Calculations on MgI2 (space group Fd-3m) with G0W0@r2SCAN, before the exciton yield a calculated G0W0 band gap without excitonic effects of 5.46 eV.